DFT results

## bare monoclinic WO3(001), ordered monolayer of the carboxylic acid C12H22O2 (R-COOH → RCOO* + H*, R = undec-10-enyl, H* on a surface anion), 1.84 molecules per nm², 1 per cell
r2SCAN+rVV10 on rev-vdW-DF2 geometries results
remark: not checked against measurements; protons moved, so the layer isn't quite the equation's product
reaction energy per molecule (from the uncoated surface and the gas, negative if favourable): -2.10 eV

## pristine Cu(100), ordered monolayer of the thiol C11H22S (R-SH → RS* + ½ H2, R = undec-10-enyl), grafting density 3.94 molecules/nm², 1 per simulation cell
optB88-vdW on rev-vdW-DF2 geometries results
remark: not checked against measurements; without the metal adatoms that real thiolates bind
reaction energy per molecule (from the uncoated surface and the gas, negative if favourable): -2.57 eV

## hydroxylated monoclinic HfO2(-111) with 2.3 terminal and 2.3 bridging OH per nm², ordered monolayer of the silanetriol C4H12O3Si (O-H* + R-Si(OH)3 → O-Si(OH)2R* + H2O, R = butyl), grafting density 2.29 molecules/nm², 1 per simulation cell
r2SCAN+rVV10 on rev-vdW-DF2 geometries results
remark: not checked against measurements; the silanes aren't cross-linked; protons moved, so the layer isn't quite the equation's product; includes a rearrangement of the surface
reaction energy per molecule (from the uncoated surface and the gas, negative if favourable): -1.94 eV

## bare ZnO(10-10) in the wurtzite structure, ordered monolayer of the amine C18H39N (R-NH2 → RNH2*, R = octadecyl), grafting density 2.98 molecules/nm², 1 per simulation cell
rev-vdW-DF2 results
remark: not checked against measurements
reaction energy per molecule (from the uncoated surface and the gas, negative if favourable): -2.90 eV
reaction energy per area (from the uncoated surface and the gas, negative if favourable): -8.6 eV/nm²

## pristine Al(111), ordered monolayer of the phosphonic acid C18H39O3P (R-PO(OH)2 → RPO3H* + ½ H2, R = octadecyl), grafting density 4.15 molecules/nm², 2 per simulation cell
optB88-vdW on rev-vdW-DF2 geometries results
remark: not checked against measurements; a thicker slab binds a little more weakly
reaction energy per molecule (from the uncoated surface and the gas, negative if favourable): -4.68 eV

## bare (001) surface of the monoclinic polymorph of ZrO2, ordered monolayer of the alcohol C8H18O (R-OH → RO* + H*, R = octyl, H* on a surface anion), grafting density 2.48 molecules/nm², 2 per simulation cell
r2SCAN+rVV10 on rev-vdW-DF2 geometries results
remark: not checked against measurements; the surface may rebuild to a lower form
reaction energy per molecule (from the uncoated surface and the gas, negative if favourable): -2.76 eV

## bare tetragonal SrTiO3(001), TiO2-ended, ordered monolayer of the phosphonic acid C12H27O3P (R-PO(OH)2 → RPO3H* + H*, R = dodecyl, H* on a surface anion), 4.95 molecules per nm², 3 per cell
rev-vdW-DF2 results
remark: not checked against measurements; a proton has passed between the heads, so the equation gives their average form
reaction energy per molecule (from the uncoated surface and the gas, negative if favourable): -3.39 eV
reaction energy per area (from the uncoated surface and the gas, negative if favourable): -16.8 eV/nm²

## bare Au(111), ordered monolayer of the alcohol C18H38O (R-OH → RO* + ½ H2, R = octadecyl), 5.49 molecules per nm², 2 per cell
optB88-vdW on rev-vdW-DF2 geometries results
remark: not checked against measurements; without the herringbone reconstruction
reaction energy per molecule (from the uncoated surface and the gas, negative if favourable): -1.29 eV

## pristine Mo(110), ordered monolayer of the carboxylic acid C12H25NO2 (R-COOH → RCOO* + ½ H2, R = 11-aminoundecyl), grafting density 4.09 molecules/nm², 2 per simulation cell
rev-vdW-DF2 results
remark: not checked against measurements; a carboxylate has bent over, and binds through its carbon too
reaction energy per molecule (from the uncoated surface and the gas, negative if favourable): -3.25 eV
reaction energy per area (from the uncoated surface and the gas, negative if favourable): -13.3 eV/nm²

## clean RuAl(110), ordered monolayer of the amine C4H11N (R-NH2 → RNH2*, R = butyl), grafting density 5.32 molecules/nm², 2 per simulation cell
optB88-vdW on rev-vdW-DF2 geometries results
remark: not checked against measurements; r2SCAN+rVV10's magnetism here may be an artefact
reaction energy per molecule (from the uncoated surface and the gas, negative if favourable): -1.27 eV

## 4H-SiC(0001):OH, with a 1:1 ratio of OH to top-layer Si atoms, ordered monolayer of the aminosilane C15H35NOSi (O-H* + R-SiMe2(NMe2) → O-SiMe2R* + HNMe2, R = 11-hydroxyundecyl), grafting density 2.04 molecules/nm², 1 per simulation cell
BEEF-vdW on rev-vdW-DF2 geometries results
remark: not checked against measurements; on the hexagonally stacked one of this polytype's two terraces; the reference surface relaxed to a lower form
reaction energy per molecule (from the uncoated surface and the gas, negative if favourable): -0.69 eV

## clean TiN(100), ordered monolayer of the alcohol C18H38O (R-OH → RO* + ½ H2, R = octadecyl), grafting density 3.2 molecules/nm², 2 per simulation cell
r2SCAN+rVV10 on rev-vdW-DF2 geometries results
remark: not checked against measurements
reaction energy per molecule (from the uncoated surface and the gas, negative if favourable): -2.88 eV
work function of the uncoated surface: 2.79 eV

## adsorbate-free rutile-type GeO2(110), ordered monolayer of the sulfonic acid C6H6O3S (R-SO3H → RSO3* + H*, R = phenyl, H* on a surface anion), grafting density 4.2 molecules/nm², 3 per simulation cell
BEEF-vdW on rev-vdW-DF2 geometries results
remark: not checked against measurements; sensitive to the slab's thickness; not every molecule is bonded to the surface; protons moved, so the layer isn't quite the equation's product
reaction energy per molecule (from the uncoated surface and the gas, negative if favourable): -1.38 eV

## bare tetragonal W2N(001), of the β-Mo2N type, ordered monolayer of the amine C4H11N (R-NH2 → RNH2*, R = butyl), 3.64 molecules per nm², 2 per cell
optB88-vdW on rev-vdW-DF2 geometries results
remark: not checked against measurements; the uncoated surface has a lower, rebuilt form
reaction energy per molecule (from the uncoated surface and the gas, negative if favourable): -1.72 eV

## bare β-Ga2O3(010), ordered monolayer of the carboxylic acid C13H26O2 (R-COOH → RCOO* + H*, R = dodecyl, H* on a surface anion), 4.37 molecules per nm², 3 per cell
rev-vdW-DF2 results
remark: not checked against measurements; the uncoated surface has a lower, rebuilt form
reaction energy per molecule (from the uncoated surface and the gas, negative if favourable): -3.29 eV
reaction energy per area (from the uncoated surface and the gas, negative if favourable): -14.4 eV/nm²

## pristine Ta(110), ordered monolayer of the alkyne C6H10 (R-C≡CH → RCC* + ½ H2, R = butyl), grafting density 5.21 molecules/nm², 2 per simulation cell
rev-vdW-DF2 results
remark: not checked against measurements
reaction energy per molecule (from the uncoated surface and the gas, negative if favourable): -4.02 eV
reaction energy per area (from the uncoated surface and the gas, negative if favourable): -21.0 eV/nm²
work function of the uncoated surface: 5.00 eV

## clean ZrN(100), ordered monolayer of the amine C4H11N (R-NH2 → RNH2*, R = butyl), grafting density 3.18 molecules/nm², 1 per simulation cell
r2SCAN+rVV10 on rev-vdW-DF2 geometries results
remark: not checked against measurements
reaction energy per molecule (from the uncoated surface and the gas, negative if favourable): -1.41 eV
work function of the uncoated surface: 2.28 eV

## pristine Ni(111), ordered monolayer of the phosphonic acid C12H27O3P (R-PO(OH)2 → RPO3* + H2, R = dodecyl), grafting density 3.21 molecules/nm², 1 per simulation cell
optB88-vdW on rev-vdW-DF2 geometries results
remark: not checked against measurements
reaction energy per molecule (from the uncoated surface and the gas, negative if favourable): -2.17 eV

## pristine Pt(111), ordered monolayer of the carboxylic acid C7H5F9O2 (R-COOH → RCOO* + ½ H2, R = 1H,1H,2H,2H-perfluorohexyl), grafting density 2.5 molecules/nm², 1 per simulation cell
r2SCAN+rVV10 on rev-vdW-DF2 geometries results
remark: not checked against measurements
reaction energy per molecule (from the uncoated surface and the gas, negative if favourable): -0.96 eV
work function of the uncoated surface: 5.83 eV

## bare Co(0001), ordered monolayer of the phosphonic acid C10H6F17O3P (R-PO(OH)2 → RPO3* + H2, R = 1H,1H,2H,2H-perfluorodecyl), 3.17 molecules per nm², 1 per cell
r2SCAN+rVV10 on rev-vdW-DF2 geometries results
remark: not checked against measurements
reaction energy per molecule (from the uncoated surface and the gas, negative if favourable): -2.40 eV
work function of the uncoated surface: 5.11 eV

## clean MgO(100), ordered monolayer of the amine C10H6F17N (R-NH2 → RNH2*, R = 1H,1H,2H,2H-perfluorodecyl), grafting density 3.79 molecules/nm², 2 per simulation cell
optB88-vdW on rev-vdW-DF2 geometries results
remark: not checked against measurements
reaction energy per molecule (from the uncoated surface and the gas, negative if favourable): -1.86 eV

## pristine Ag(111), ordered monolayer of the sulfonic acid C4H10O3S (R-SO3H → RSO3* + ½ H2, R = butyl), grafting density 3.97 molecules/nm², 2 per simulation cell
r2SCAN+rVV10 on rev-vdW-DF2 geometries results
remark: not checked against measurements
reaction energy per molecule (from the uncoated surface and the gas, negative if favourable): -1.39 eV
work function of the uncoated surface: 4.55 eV

## clean (0001) facet of α-phase Al2O3, ordered monolayer of the carboxylic acid C12H25NO2 (R-COOH → RCOO* + H*, R = 11-aminoundecyl, H* on a surface anion), grafting density 3.41 molecules/nm², 2 per simulation cell
BEEF-vdW on rev-vdW-DF2 geometries results
remark: not checked against measurements
reaction energy per molecule (from the uncoated surface and the gas, negative if favourable): -2.97 eV

## bare AlN(10-10), ordered monolayer of the amine C10H6F17N (R-NH2 → RNH2*, R = 1H,1H,2H,2H-perfluorodecyl), 2.59 molecules per nm², 2 per cell
rev-vdW-DF2 results
remark: not checked against measurements; protons moved, so the layer isn't quite the equation's product
reaction energy per molecule (from the uncoated surface and the gas, negative if favourable): -3.31 eV
reaction energy per area (from the uncoated surface and the gas, negative if favourable): -8.6 eV/nm²

## bare hex-La2O3(0001), ordered monolayer of the thiol C6H6S (R-SH → RS* + H*, R = phenyl, H* on a surface anion), grafting density 3.74 molecules/nm², 2 per simulation cell
r2SCAN+rVV10 on rev-vdW-DF2 geometries results
remark: not checked against measurements; includes a rearrangement of the surface
reaction energy per molecule (from the uncoated surface and the gas, negative if favourable): -1.97 eV

## clean RuO2(110), ordered monolayer of the amine C12H27N (R-NH2 → RNH2*, R = dodecyl), grafting density 3.4 molecules/nm², 2 per simulation cell
rev-vdW-DF2 results
remark: not checked against measurements; r2SCAN+rVV10's magnetism here may be an artefact; without spin, though the layer may be magnetic
reaction energy per molecule (from the uncoated surface and the gas, negative if favourable): -2.82 eV
reaction energy per area (from the uncoated surface and the gas, negative if favourable): -9.6 eV/nm²

## bare Pd(111), ordered monolayer of the thiol C4H10S (R-SH → RS* + ½ H2, R = butyl), 3.81 molecules per nm², 1 per cell
rev-vdW-DF2 results
remark: not checked against measurements; r2SCAN+rVV10's magnetism here may be an artefact
reaction energy per molecule (from the uncoated surface and the gas, negative if favourable): -1.91 eV
reaction energy per area (from the uncoated surface and the gas, negative if favourable): -7.3 eV/nm²
work function of the uncoated surface: 5.61 eV